According to r2SCAN meta-GGA, NiPd₂Cu in No. 123 has a color coordinate L* of 84, an a* (CIELAB colour) of 1, a CIE b* of 5 and a C*_ab of 5.
At the r2SCAN+rVV10 level, Y₅Ru₂Te₂ in No. 64 shows a color coordinate L* of 73, an a* (CIELAB colour) of -1, a CIE b* of 2 and a C*_ab of 2.